Simulation summary

| compound | symmetry | case | method | remark | result |
|---|---|---|---|---|---|
| LiO2Ti(100) surface | I41/amd | 4.1 Å thick layer | MACE-MPA-0 (machine-learned potential) | - | surface formation energy 0.6 J/m^2 |
| AsPSiZn | Cc | - | HSE06@PBE | - | calculated minimum vertical band gap 1.830 eV |
| C5Si4Ti | R3m | substitutional N on the C site (N(C)) (site 4 of 5), dopant: N, 6.67% | LDA | doubtful | net spin magnetization integrated over the cell 0.000 Bohr magnetons; max. atomic spin moment m_s 0.000 Bohr magnetons |
| ordered In0.5Ga0.5P | Pmn21 | neutral Ga-on-P antisite defect (Ga(P)) (next to 3 Ga and 1 In), -2.25% biaxial strain in the (001) plane, 32-atom supercell | PBE | doubtful | net spin magnetization integrated over the cell 0.169 Bohr magnetons; max. atomic spin moment m_s 0.015 Bohr magnetons |